Computed values

We ran r2SCAN+rVV10 on Na2ScInBr6 (C2/m, #12) and found that its crystal density is 3.89 g/cm³, its E_hull (compound itself excluded from the hull) is 40 meV atom⁻¹ and its atomization energy per atom is 3.41 eV atom⁻¹.